Q: What does LDA give for trigonal NbS$_{2}$ (niobium disulfide) (P$\bar{3}$m1) (under biaxial strain of +3% in the (0001) plane, other dimensions fixed)?
A: The electronic DOS in a window of about ±0.2 eV centered on the Fermi energy is 0.664 states/eV per atom and the average v$_{F}$ is 4.170 10⁵ m/s.

Task: estimate the LAK result for orthorhombic NbZr$_{2}$O$_{6}$ (Immm).
Answer: electronic DOS in a window of about ±0.2 eV centered on the Fermi energy 0.704 states/eV per atom